Simulation summary

r²SCAN+rVV10 run on amorphous Ta3N5, reaction Ta-N + HCl → Ta-Cl + H-N of one molecule with one Ta-N bond, at one 2.06 Å bond picked as typical, with the attacked Ta bonded to 5 N, and the leaving N to 4 Ta at angles of 100°, 112° and 134° to the bond, before the molecule comes (remark: a learned potential made the glass) finished: net Bader charge of the tantalum atom under attack = 2.57 e, AIM charge on the departing nitrogen atom = -1.61 e